Simulation summary

a-InGaZnO4 (low density, 5.24 g/cc), In atom (bonded to 5 O; to 4 O without the defect; 3.27 Å from the defect) at an O vacancy (charge 0; the missing O was bonded to 3 In and 1 Zn; nearest metals In at 1.5 Å, In at 2.0 Å, Zn at 2.8 Å, In at 2.8 Å and In at 3.3 Å) by r²SCAN (remark: such values missed their lab check, which had only other elements; a learned potential made the glass) => quadrupole coupling C_Q of ¹¹⁵In 212 MHz, field-gradient asymmetry η 0.75